Computed values

self-trapped holes (a peroxide at charge +2) in amorphous In-Ga-Zn oxide (In:Ga:Zn = 1:1:2), Fermi level at the conduction band minimum, against the perfect film
functional: r2SCAN
remark: a learned potential made the glass; not checked against measurements, and a related check on crystals missed
σ of E_f over sites at EF = VBM, q = +2: 0.21 eV